Calculated properties

* CdInTeSe in P4/mmm: PBE+D4 volume per atom 26.3 Å³/atom
* orthorhombic KZnVF₆ in Imma: PBE+U volume per atom 16.2 Å³/atom
* tetragonal CdSnSe₂ in P4mm: LDA volume per atom 24.9 Å³/atom
* hexagonal La₂SnN₂S₂ in P6̄m2, under 3 GPa: PBE volume per atom 20.2 Å³/atom